First-principles data

When the (011) surface plane of BaPr2NiO5 (Immm) (terminated by a half layer of Ba, with O beneath, from the bulk band edges) is calculated with HSE06 (remark: 4f levels left out), the ionization energy is 3.7 eV. We ran r²SCAN on the (101) surface plane of melilite-type Y2Be2GeO7 (terminated by BeO (out of BeO2), with O (out of BeO2) and YO beneath, from the bulk band edges) and found that its ionization energy is 7.4 eV. When the (01-1) surface plane of Mn(PO4)F (P-1) (terminated by a half layer of O, with P, a half layer of O and 2 O beneath, from the bulk band edges) is calculated with HSE06, the ionization energy is 9.0 eV. We ran HSE06 on the (221) surface plane of BiMg2VO6 (Cmcm) (terminated by a half layer of O, with a half layer of O and O beneath, from the bulk band edges) and found that its ionization energy is 7.9 eV. When the (100) surface plane of BiSb3Te6 (Cm) (terminated by 2 Te, with Sb beneath, from the bulk band edges) is calculated with HSE06, the ionization energy is 4.9 eV. We ran r²SCAN on the (001) surface plane of Sr2Sn(OH)8 (P2_1/c) (terminated by a half layer of O4H2, with 2 H beneath, from the bulk band edges) and found that its ionization energy is 6.5 eV. When the (10-2) surface of Co2B2O5 (P-1) (ending in O over O and Co2B2O, from the bulk band edges) is calculated with r2SCAN+U, the ionization energy is 6.1 eV. When the (0001) surface plane of beta-As2Te3 (Te-terminated, with As beneath, from the bulk band edges) is calculated with r2SCAN+rVV10, the ionization energy is 4.8 eV. When the (010) surface plane of ordered W0.5Mo0.5O3 (Amm2) (terminated by a half layer of O, with WMoO2 beneath, from the bulk band edges) is calculated with HSE06, the ionization energy is 8.8 eV. We ran r²SCAN on the (010) surface plane of antiferroelectric NaCN (Pmmn) (NaCN-terminated, with NaCN beneath, from the bulk band edges) and found that its ionization energy is 7.0 eV. When the (10-11) surface plane of La3MoO6 (R-3) (terminated by a half layer of Mo, with O beneath, from the bulk band edges) is calculated with r2SCAN+U, the ionization energy is 3.8 eV. When the (100) surface plane of CsOH·3H2O (P2_1/c) (Cs-terminated, with O beneath, from the bulk band edges) is calculated with HSE06, the ionization energy is 6.6 eV.